DFT-HSE06 predicts that CdGaSbS (R3m) has a lattice thermal conductivity in its best direction at 300 K by the Boltzmann equation in HSE06 of 11.99 W/(m K) and a rise in the lattice thermal conductivity in HSE06 at 300 K with one isotope of each element of 2.0 %. r2SCAN+rVV10 gives the (010) surface of Ag2CdZn3Ga2S8 (P1) a surface energy of 0.6 J/m2. r2SCAN+rVV10 gives the PuBi₂(0 2 1) surface (Cmcm) a work function of 4.1 eV. DFT-r2SCAN gives Sc3BO6 (Cmc21) a net magnetic moment of 0.0 μB/atom. DFT-HSE06 gives Mg₂CoCr₃S₈ (R3̄m) a calculated band gap of 2.0 eV. DFT-r2SCAN gives Ca₃Rh₂Bi₃ (Cmcm) a net magnetic moment of 0.0 μB/atom. r2SCAN+U gives LaAgTiO₄ (P4/nmm) a net magnetic moment of 0.0 μB/atom. DFT-r2SCAN gives Sr2GeO4 (P21/c) a lattice thermal conductivity along a at 300 K by the Boltzmann equation in r2SCAN of 1.76 W/(m K), a lattice thermal conductivity along b at 300 K by the Boltzmann equation in r2SCAN of 2.48 W/(m K), a lattice thermal conductivity along c at 300 K by the Boltzmann equation in r2SCAN of 1.80 W/(m K), a free path beyond which half of the heat is carried at 300 K by the Boltzmann equation in r2SCAN of 14.5 nm, a mean lattice thermal conductivity with one isotope of each element at 300 K by the Boltzmann equation in r2SCAN of 2.00 W/(m K) and a share of the heat-carrying phonons' scattering that is by four-phonon collisions at 300 K by the Boltzmann equation in r2SCAN of 10.3 %. r2SCAN+rVV10 predicts that Bi3MgO6 (R-3) has a width of the hyperbolic range of photon energy of 0.00 eV, a chroma C* of 6, a lightness L* of 46, a redness a* of 3, a yellowness b* of -5 and a least plasma energy over polarisations of 0.35 eV. r2SCAN+U with independent particles and r2SCAN+U's gap, at 589 nm gives α-MnMoO₄ (gap: own, wavelength: 589, thickness: 100) a refractive index at 589 nm, if that lies below the direct gap of 2.29 and a birefringence at 589 nm, if that lies below the direct gap of 0.091. r2SCAN, intrinsic part, bands filled at 300 K gives Nb₂Si (I4/mcm) a spin Hall conductivity in r2SCAN with the spin along its own flow of 53 ħ/e S/cm and a spin Hall conductivity in r2SCAN of -801 ħ/e S/cm. DFT-r2SCAN predicts that the Cu₂ScSe₃(1 0 1̄) surface (C2/m) has a surface energy of 0.3 J/m2. r2SCAN+DMFT at 600 K with a fixed double counting, paramagnetic, with an assumed rate for phonons predicts that Mn₅Fe (Cmmm) has a resistivity at 600 K by DMFT of 103 μΩ cm and a paramagnet's Seebeck coefficient at 600 K by DMFT of -1 μV/K. DFT-r2SCAN predicts that YV₃O₉ (P2₁/m) has a lattice thermal conductivity in its best direction at 300 K by the Boltzmann equation in r2SCAN of 2.87 W/(m K). DFT-r2SCAN predicts that Zr3GeO8 (P-43m) has a calculated band gap of 4.5 eV. DFT-HSE06 predicts that CuSCN (P63mc) has a net magnetic moment of 0.0 μB/atom.